First-principles data

At the r²SCAN level, MoPt$_4$Rh$_2$ [C2/m] shows an interband ε$_2$ averaged over 800–2500 nm of 96.